Calculated properties

Within r²SCAN, tetragonal Au5AgZn (P4/mmm, no. 123) is found to have a density ρ of 15.43 g cm⁻³, an average nearest-neighbour interatomic distance of 2.692 Å, a unit cell dimension a of 4.078 Å, a cell parameter along the c axis of 7.494 Å and an average Zn-site bond length (8 nearest neighbors) of 2.615 Å.
Within PBEsol+DMFT, tetragonal Sc2CrAuC (P4/mmm, no. 123) (at 4 GPa) is found to have a largest paramagnetic-state d-shell local moment at long times of 2.085 μB and a largest instantaneous d-shell moment m_inst of 2.685 μB.
Within SevenNet-0 (machine-learned potential), monoclinic VW2 (C2/m, no. 12) is found to have a wavenumber of the lowest-lying optical phonon at the Brillouin zone centre (negative if imaginary) of 83.35 cm⁻¹.
Within HSE, monoclinic LaHTeS (Pm, no. 6) is found to have a compression modulus of 28 GPa.
rhombohedral BeCd5Te6 (R3, no. 146) was studied in r²SCAN, where its wavenumber of the lowest-lying optical phonon at the Brillouin zone centre (negative if imaginary) equals 31.71 cm⁻¹, its direction-averaged optical dielectric constant equals 7.328 and its long-wavelength refractive index n∞ averaged over polarisation directions equals 2.707.
rhombohedral Zr2Pt2GeSi (R3m, no. 160) was studied in HLE17, where its hole effective mass (harmonic mean over directions) equals 0.440 m_0.
tetragonal Zr2TiAu (P4/mmm, no. 123) was studied in r²SCAN (remark: without LO-TO splitting), where its maximum zone-center phonon frequency (no LO-TO splitting) equals 239 cm⁻¹.
trigonal YAlN2 (P3m1, no. 156) (under uniaxial strain of +3% in the [1-100] direction, other dimensions fixed) was studied in r²SCAN, where its average nearest-neighbour interatomic distance equals 1.988 Å, its smallest first-neighbour distance of aluminum equals 1.858 Å and its longest center-to-vertex distance in the Al coordination polyhedron equals 2.137 Å.
tetragonal Au8SnSi (P-42m, no. 111) was studied in LDA, where its E_form equals 0.06 eV atom⁻¹.
Within MS-PBEl, ZrFeRhGa (F-43m) (+1.5% biaxial strain in the (001) plane) is found to have an atomic volume of 14.9 Å^3/atom.
monoclinic La4SeS3Cl4 (Pm, no. 6) was studied in GGA-PBEsol, where its atomic volume equals 23.2 Å^3/atom.
Within GGA-PBEsol, trigonal Hg4SnGe3S4 (P3m1, no. 156) (remark: without LO-TO splitting) is found to have a maximum zone-center phonon frequency (no LO-TO splitting) of 232 cm⁻¹.
Within GGA-PBEsol, orthorhombic Ni6SbAs (Cmmm, no. 65) is found to have an atomic volume of 11.8 Å^3/atom.
Within GGA-PBEsol, Ca2N2H (C2/c) is found to have an atomic volume of 14.4 Å^3/atom.
Within r²SCAN+D3(BJ), monoclinic InSb3STeSe4 (Cm, no. 8) (remark: doubtful) is found to have a hole effective mass (harmonic mean over directions) of 0.337 m_0.
Within AM05, fct iron platinum (uniaxial [100] strain of +3%) (remark: without LO-TO splitting) is found to have a maximum zone-center phonon frequency (no LO-TO splitting) of 233 cm⁻¹.
Within r²SCAN, tetragonal Sr3Ga2O6 (I4/mmm, no. 139) is found to have a CBM effective mass of 0.38 m_0.
hcp elemental silver (P6_3/mmc, no. 194) (+4.5% [0001]/[11-20] shear strain) was studied in r²SCAN (remark: without LO-TO splitting), where its maximum zone-center phonon frequency (no LO-TO splitting) equals 163 cm⁻¹.
monoclinic YLuTa2O8 (C2, no. 5) was studied in SCAN (remark: doubtful), where its CBM effective mass equals 1.40 m_0.
K2MgZnF6 (Fm-3m) was studied in LDA, where its atomic volume equals 12.2 Å^3/atom.
Cu2GeS3 (P31m) was studied in PET-OMat-S (machine-learned potential), where its compression modulus equals 67 GPa.
Within GGA-PBEsol, orthorhombic VW2C2N (Amm2, no. 38) is found to have an E_form of -0.52 eV atom⁻¹.
orthorhombic Cu2ZnSiS2Se2 (Fmm2, no. 42) was studied in GGA-PBEsol, where its CBM effective mass equals 0.14 m_0.
Cu3Au-type ScIr3 was studied in r²SCAN, where its density of states within about 0.2 eV of the Fermi energy equals 0.991 states/eV per atom, its ⟨vF⟩ equals 4.072 10⁵ m/s, its shear modulus (VRH average) equals 121.0 GPa, its Young's modulus (Voigt–Reuss–Hill average) equals 315.0 GPa, its C11 equals 355.6 GPa and its C12 equals 219.9 GPa.
ZrMg2Ga (I4/mmm) was studied in r²SCAN, where its wavenumber of the lowest-lying optical phonon at the Brillouin zone centre (negative if imaginary) equals 102.4 cm⁻¹.
Within r²SCAN+SOC, tetragonal PtCu2Al (P4/mmm, no. 123) is found to have a density of states within about 0.4 eV of the Fermi energy of 0.345 states/eV per atom.
LaSc5O9 (Cm) (-1.6% uniaxial strain along [010]) was studied in r²SCAN, where its wavenumber of the lowest-lying optical phonon at the Brillouin zone centre (negative if imaginary) equals 98.66 cm⁻¹, its direction-averaged optical dielectric constant equals 4.623 and its long-wavelength refractive index n∞ averaged over polarisation directions equals 2.150.
rhombohedral SnIn2S2Te2 (R3m, no. 160) was studied in r²SCAN+rVV10, where its E_form equals -0.49 eV atom⁻¹.
Within HSE, tetragonal Cs4TlF5 (I4, no. 79) is found to have a calculated E_gap of 5.89 eV.
Within LDA, Ti6TeSe3 (Amm2) is found to have a density of states within about 0.4 eV of the Fermi energy of 0.703 states/eV per atom.
Within PBE0, Mg2ZnCdSn2O8 (Imm2) is found to have a Debye temperature from elastic constants of 476.8 K.
MgCd2C3N6 (C2/m) was studied in MGGAC, where its CBM effective mass equals 0.65 m_0.